The vacancy-vacancy pair (VO–VZr) in ZrHfO<sub>4</sub> in Pc, #7 (polar orthorhombic phase, Hf and Zr in alternate (001) planes, charge -3, spin 1/2, on the O site with 1 Hf and 2 Zr at a mean 2.11 Å, about C1 symmetry, nucleus: Zr with 6 O at 2.00 to 2.28 Å, with the most spin) was studied in HSE06 hybrid DFT, where its ⁹¹Zr quadrupole coupling constant C<sub>Q</sub> equals -36.4 MHz, its η<sub>EFG</sub> equals 0.79, its integrated spin magnetization in the atom's Voronoi volume equals 0.298 electrons, its site-projected net spin of s character (PAW sphere) equals 0.027 electrons, its site-projected net spin of p character (PAW sphere) equals 0.007 electrons and its integrated d spin density inside the atomic PAW sphere equals 0.122 electrons.